1. adsorbed AlHCl$_{2}$ on Ir(111): detailed balance with unit sticking on RPBE//rev-vdW-DF2 (remark: the same calculation in rev-vdW-DF2 missed its lab check on binding energies; a bond is so stretched that an adsorbate may be little more than its pieces) log10(k$_{des}$/s⁻¹) at 200 °C -5.1, log10(k$_{des}$/s⁻¹) at 300 °C -1.3, log10(k$_{des}$/s⁻¹) at 400 °C 1.4
2. SiBr3CH3 adsorbed on Mo(110): detailed balance with unit sticking on r²SCAN+rVV10//rev-vdW-DF2 (remark: the same calculation in rev-vdW-DF2 missed its lab check on binding energies) log10(k$_{des}$/s⁻¹) at 200 °C 5.3, log10(k$_{des}$/s⁻¹) at 300 °C 7.2, log10(k$_{des}$/s⁻¹) at 400 °C 8.5
3. EtCpH adsorbed on the Rh(111) surface, EtCpH: 1-ethylcyclopentadiene: detailed balance with unit sticking on optB88-vdW//rev-vdW-DF2 (remark: the same calculation in rev-vdW-DF2 missed its lab check on binding energies) log10(k$_{des}$/s⁻¹) at 200 °C -6.2, log10(k$_{des}$/s⁻¹) at 300 °C -1.8, log10(k$_{des}$/s⁻¹) at 400 °C 1.2
4. CH$_{3}$CHCH$_{2}$ adspecies on the Si termination of TaSi$_{2}$(10$\bar{1}$2): detailed balance with unit sticking on rev-vdW-DF2 (remark: this method missed its lab check on binding energies) log10(k$_{des}$/s⁻¹) at 200 °C 7.6, log10(k$_{des}$/s⁻¹) at 300 °C 9.4, log10(k$_{des}$/s⁻¹) at 400 °C 10.6